First-principles data

[GGA-PBEsol] In2PdZr(001) surface (space group Cmcm, #63), 6.9 Å film: surface energy per unit area = 1.58 J/m2
[HSE06] PtGdP(11-20) surface (space group P-6m2, #187), 8.2 Å film (remark: doubtful: it includes the strain energy of another functional's geometry): surface energy per unit area = 1.47 J/m2
[LDA] ZnMgO2(100) surface (space group Pmma, #51), 10.6 Å film (remark: doubtful: it includes the strain energy of another functional's geometry): surface energy per unit area = 1.08 J/m2
[MACE-MPA-0 (machine-learned potential)] ErH3O3(0001) surface (space group P63/m, #176), 3.5 Å film (remark: not the ground state): surface energy per unit area = 0.23 J/m2
[GGA-PBEsol] InNi2La2(100) surface (space group P4/mbm, #127), 7.5 Å film: surface energy per unit area = 1.19 J/m2
[r²SCAN] RhMnHf2(110) surface (space group Fm-3m, #225), 11.2 Å film (remark: doubtful: it includes the strain energy of another functional's geometry): surface energy per unit area = 1.98 J/m2
[PET-MAD-S 1.6 (machine-learned potential)] Nb2CSb(11-20) surface (space group R-3m, #166), 11.4 Å film: surface energy per unit area = 1.88 J/m2
[r²SCAN] YSeO3F(010) surface (space group P21/m, #11), 14.0 Å film: surface energy per unit area = 0.48 J/m2
[GGA-PBEsol] Pd2NiF8 (space group C2/m), (100) surface, 4.5 Å film (remark: not the ground state; doubtful): surface energy per unit area = 0.70 J/m2
[rMS-RPBEl] NiCoCaSi2(100) surface (space group I-4m2, #119), 7.7 Å film (remark: doubtful: it includes the strain energy of another functional's geometry): surface energy per unit area = 1.55 J/m2
[r²SCAN] Pt2Ti2Mg(100) surface (space group P4/mbm, #127), 11.3 Å film: surface energy per unit area = 2.26 J/m2
[r²SCAN] CsBH4 (space group F-43m), (001) surface, 7.2 Å film: surface energy per unit area = 0.10 J/m2